DFT results

When SrNiO3 (P63mc) is calculated with WC (remark: doubtful: it includes the strain energy of another functional's geometry), the formation energy from the elements is -1.74 eV/atom. We ran rVV10 on CTe2 (R-3c, no. 167) and found that its formation energy from the elements is 1.09 eV/atom.